Computed values

With LDA on r2SCAN+rVV10 geometries, we obtain for a slab model of the tetragonal HfO2 (110) surface (P42/nmc, free-standing, 8 cation layers) (reference cell for hkl: 3.6 × 3.6 × 5.2 Å, adsorbate loading per face: 2 H2O per 26 Å²) (remark: not checked against measurements; it may have no barrier to the lower form; sensitive to the arrangement of H; only metastable) a magnitude of the difference between its faces' vacuum levels of 0.00 eV. Calculations on a slab model of the tetragonal Hf0.5Zr0.5O2 (110) surface (P42/nmc, free-standing, 6 cation layers) (3.6 x 3.6 x 5.2 Å reference cell for hkl, interleaved Hf and Zr planes, top and bottom surfaces each with 1 HCl adsorbed per 26 Å² cell) with PBEsol on r2SCAN+rVV10 geometries (remark: not checked against measurements; it may have no barrier to the lower form; sensitive to the arrangement of H; only metastable) yield a magnitude of the difference between its faces' vacuum levels of 0.01 eV. Calculations on a freestanding (11-20)-oriented α-Al2O3 (corundum structure, R-3c) film 6 cation layers thick (indexed with a = 4.8 Å, b = 4.8 Å, c = 13.0 Å, 2 × (O → NH) per 36 Å² on each surface) with PBEsol on r2SCAN+rVV10 geometries (remark: not checked against measurements; sensitive to the arrangement of H) yield a magnitude of the difference between its faces' vacuum levels of 0.00 eV. Calculations on a free-standing fluorite (Fm-3m) CeO2(100) slab with 6 cation layers (after adsorption of 3 H2O per 29 Å² on each of the two surfaces) with r2SCAN on r2SCAN+rVV10 geometries (remark: not checked against measurements; some molecules are loosely bound and turn easily; sensitive to the arrangement of H) yield a magnitude of the difference between its faces' vacuum levels of 0.28 eV. With r2SCAN+rVV10, we obtain for a slab model of the tetragonal ZrO2 (110) surface (P42/nmc, free-standing, 6 cation layers) (reference cell for hkl: 3.6 × 3.6 × 5.2 Å, adsorbate loading per face: 1 H2O per 26 Å²) (remark: not checked against measurements; it may have no barrier to the lower form; sensitive to the arrangement of H; only metastable) a magnitude of the difference between its faces' vacuum levels of 0.09 eV and a change in ionisation energy from the bare film (from the bulk band edge, mean of both faces) of -0.94 eV. Calculations on a free-standing (101) film of 6 cation layers cut from rutile (P42/mnm) TiO2 (2×1 cell, with 7 H2O taken up on each face per 50 Å² cell) with r2SCAN on r2SCAN+rVV10 geometries (remark: not checked against measurements; some molecules are loosely bound and turn easily; sensitive to the arrangement of H) yield a magnitude of the difference between its faces' vacuum levels of 0.12 eV. With r2SCAN on r2SCAN+rVV10 geometries, we obtain for a freestanding 10-cation-layer (010) slab cleaved from bulk C2/m β-Ga2O3 (indexed with a = 12.2 Å, b = 3.0 Å, c = 5.8 Å, 3 × (O → NH) per 69 Å² on each surface) (remark: not checked against measurements; sensitive to the arrangement of H) a magnitude of the difference between its faces' vacuum levels of 0.00 eV. Calculations on a freestanding AlN thin film with (10-10) orientation and 6 cation layers derived from the wurtzite structure (P63mc) (1 adsorbed H2O per face in a 2×1 cell (31 Å²)) with r2SCAN on r2SCAN+rVV10 geometries (remark: not checked against measurements; sensitive to the arrangement of H) yield a magnitude of the difference between its faces' vacuum levels of 0.00 eV.